Calculated properties

Q: What does r²SCAN give for Nb3Al2C in P4_132?
A: The R(450 nm) is 49 %, the R(550 nm) is 53 %, the R(633 nm) is 58 % and the R(650 nm) is 58 %.

Q: What does r²SCAN give for NiCu2Zn in I-4m2?
A: The ρλ figure of merit along the worst transport axis is 10.7 ×10⁻¹⁶ Ω m².

Task: estimate the r2SCAN shifted to the HSE06 gap result for La4Cu4O4SeS3 in P4mm.
Answer: lowest photon energy with direct absorption coefficient α_dir ≥ 1 μm⁻¹ 2.98 eV, calculated energy difference ΔE (absorption onset minus band gap) 0.13 eV, lowest photon energy with direct absorption coefficient α_dir ≥ 10 μm⁻¹ 3.53 eV, α_dir(589 nm) 0.00 per μm and ideal solar conversion efficiency of a 0.5 micron thick PV cell without phonon-assisted absorption 4.8 %

Task: estimate the r²SCAN result for Ti3AuO in Cmcm.
Answer: 11 component of the elastic stiffness tensor in Voigt notation 272 GPa, 12 component of the elastic stiffness tensor in Voigt notation 128 GPa, 13 component of the elastic stiffness tensor in Voigt notation 120 GPa, 22 component of the elastic stiffness tensor in Voigt notation 255 GPa, 23 component of the elastic stiffness tensor in Voigt notation 131 GPa and 33 component of the elastic stiffness tensor in Voigt notation 307 GPa

Q: What does r²SCAN give for Ag4SnP10 in R3m?
A: The PDOS(E_F) of silver 4d orbitals per eV per atom of Ag is 0.009, the PDOS(E_F) of tin 5s orbitals per eV per atom of Sn is 0.017, the PDOS(E_F) of tin 5p orbitals per eV per atom of Sn is 0.016 and the PDOS(E_F) of phosphorus 3p orbitals per eV per atom of P is 0.017.

Q: What does r²SCAN give for KNiUS3 in Cmcm?
A: The Ni atomic magnetic moment μ(Ni) is -0.71 μB and the U atomic magnetic moment μ(U) is 1.73 μB.

Task: estimate the r²SCAN result for La3Cu4As4O2 in I4/mmm.
Answer: unscreened Drude ħω_p 2.53 eV, smallest principal value of unscreened ħω_p 0.55 eV, lowest-energy plasmon 1.12 eV, width of the transparent region above the plasmon frequency 0.00 eV, solar absorptivity of the opaque material 57 % and VLT (10 nm film) 25 %

Q: What does r²SCAN give for MgZrPd in P-62m?
A: The bulk elastic modulus is 109 GPa.

Q: What does r2SCAN+rVV10 give for Th3Bi4 in I-43d?
A: The average Bader volume of Th is 25.5 Å³ and the average Bader volume of Bi is 36.5 Å³.

Task: estimate the r²SCAN result for Ba3BiHf2O9 in P-3m1.
Answer: average Bader volume of Ba 23.1 Å³, average Bader volume of Bi 14.1 Å³, average Bader volume of Hf 9.8 Å³ and average Bader volume of O 14.1 Å³

Task: estimate the r2SCAN shifted to the HSE06 gap result for CdPuO4(OH)2 in P1.
Answer: RI at 589 nm (vibration direction 61° from b) 1.91, RI at 589 nm (vibration direction 29° from b) 2.27 and 589 nm refractive index for polarization 37° off the c-axis 2.36

Q: What does r²SCAN give for SrCuAg in P-6m2?
A: The Cu quadrupolar coupling magnitude is 22.3 MHz, the frequency of the uppermost Cu NQR line is 11.1 MHz, the EFG V_zz (Ag) is 8.59 ×10²¹ V/m² and the electric field gradient asymmetry η at the silver nucleus is 0.00.

Q: What does r²SCAN give for MgPd6Al in P4/mmm?
A: The abs. cross section per particle volume (small sphere in water, 400–700 nm) is 16 μm²/μm³ and the abs. cross section per particle volume (small sphere in water, 700–1350 nm) is 5.4 μm²/μm³.

Q: What does r²SCAN give for Co3GaN in Pm-3m?
A: The saturation magnetic polarisation J_s is 0.73 T and the electron spin polarisation at ε_F is -48 %.

Q: What does r²SCAN give for CsBaInF6 in Imma?
A: The formation energy per atom is -3.32 eV per atom.

Q: What does HSE06 give for Cs2NaCrH6 in P-3m1?
A: The calculated minimum direct energy gap is 4.82 eV.